Calculated properties

crystal, symmetry, case, method, N acceptor ionization energy [eV], distance of the deepest charge transition level from the closer band edge [eV]
orthorhombic GeS, Pnma, N on S's site, "r2SCAN+rVV10, against HSE06's band edges", 0.24, 0.24